Computed values

NbPt₂ [Immm, #71], gold substitutional on platinum (AuPt), 1 in 18 by PBEsol => DOS within ~0.4 eV of EF 0.545 states/eV per atom
Ba₂In₃SnZn₄ [P4̄m2, #115], aluminum substitutional on zinc (AlZn) (site 2 of 3), 1 in 16 by PET-OMat-S (machine-learned potential) => substitution energy -0.03 eV
Ga₂STe, tin substitutional on gallium (SnGa) (next to 1 Ga and 3 Te) in a sheet, 1 in 18 by WC (remark: doubtful) => total spin magnetic moment of the cell 0.497 μ_B, highest spin moment of any atom 0.095 μ_B
AuPd₂Sc₅ [I4/mcm, #140], neutral palladium on the scandium site (PdSc) (12-fold site), 32-atom cell by PBEsol => DOS within ~0.4 eV of EF 1.086 states/eV per atom
CdCl₆CrTl [P312, #149], neutral chlorine vacancy (VCl), 27-atom cell, from the pure elements by MACE-MPA-0 (machine-learned potential) => formation enthalpy 2.09 eV
MnO₄Rb(0 0 1) slab [Pnma, #62], 11.4 Å film by optPBE-vdW => electron affinity 5.38 eV
Ni₅Pt₄(1 1 0) slab [C2/m, #12], 10.0 Å film by SevenNet-l3i5 (machine-learned potential) => γ_surf 2.15 J/m2
Br₆Li₂Pt [P3̄1m, #162], nanosheet, 2 layers by HSE12s => E_vac − E_VBM 8.05 eV